Simulation summary

* LaTaN3 (space group C2/m, No. 12): r2SCAN cohesion energy calculated with SO coupling 6.49 eV per atom
* Ba2PdZn3Sn4 (space group P-4m2, No. 115): r2SCAN ħω_p 4.48 eV, rms Fermi velocity ⟨v_F²⟩^(1/2) 7.16 ×10⁵ m/s, ρ_0λ product 19.3 ×10⁻¹⁶ Ω m², ω_p,min 2.84 eV, Drude plasma energy (maximum over directions) 5.11 eV, ρλ product along the best axis 14.9 ×10⁻¹⁶ Ω m²